We ran PBE0-D3(BJ)//ωB97X-D3(BJ) on the gas-phase dissociation NbI → Nb + I (remark: not checked against measurements; includes a large, rough spin-orbit shift) and found that its bond dissociation energy (BDE) at 0 K is 3.17 eV.

When the reaction CNH2* → CNH* + H* on Al/Ni-terminated NiAl(110) is calculated with optB88-vdW//rev-vdW-DF2 (remark: not checked against measurements), the reaction energy with each species adsorbed separately is -0.15 eV.

When polar orthorhombic (Pca21) HfO2 ((001) film at +2% biaxial strain, uniform polarization reversal with the polar and spacer layers swapping roles) is calculated with RPA@r²SCAN on r²SCAN+rVV10 geometries (remark: not checked against measurements; the path passes a structure below both polar states), the barrier height for polarization switching is 35.5 meV per formula unit.

We ran r²SCAN ΔSCF on r²SCAN+rVV10 geometries on an O atom (in C4H13N2OZr; bonded to H and Zr; accepting an H bond from O) of the adsorbed product of the step O-Zr(NMe2)3* + H2O → O-Zr(NMe2)2(OH)* + HNMe2 (earlier: Zr(NMe2)4 binds at O-H and loses NMe2 as HNMe2) on (101) surface of α-cristobalite SiO₂ with a single-silanol density of 4.9 nm⁻² (coverage 0.61 per nm²) (remark: its lab check passed, but had no case like this; the product may have lower forms) and found that its BE(O 1s) relative to E_vac of the surface prior to adsorption (single-line experimental calibration) is 537.37 eV, its ΔE_B(O 1s) relative to the substrate line is -0.60 eV, its initial-state term of ΔE_B(O 1s) relative to the substrate line is -0.39 eV and its relaxation contribution to the O 1s chemical shift with respect to the substrate peak is -0.21 eV.